DFT results

Compound & System & Functional & Remark & Result \\
\hline
hydroxylated alpha-phase Al2O3 (0001) with 15.3 × 10¹⁴ bridging OH groups per cm² & C atom (in a molecule with no bond to the surface; bonded to 3 H and Al; one of 3 alike) of intact adsorbed Al2Me6, coverage 0.73 per nm² & r²SCAN+rVV10 & partly dissociated, with a bond stretched by over 18% & shortest bond length C-H 1.09 Å; longest bond length C-H 1.10 Å; bond length C-Al 1.98 Å; height above the adsorbate-free surface's top heavy atom 3.1 Å \\
gas-phase dissociative ionization e⁻ + LaH(tBu)2 → LaH(tBu)⁺ (rearranged) + tBu + 2 e⁻ & - & PBE0-D3(BJ)//ωB97X-D3(BJ) & not checked against measurements & thermochemical threshold energy at 0 K 7.12 eV \\